Computed values

Sr2La2MoO8 (space group No. 12) by r2SCAN meta-GGA -> formation enthalpy -3.00 eV atom⁻¹
VMo3Ni2B4 (space group No. 38) by r2SCAN meta-GGA -> volume per atom 10.0 Å³/atom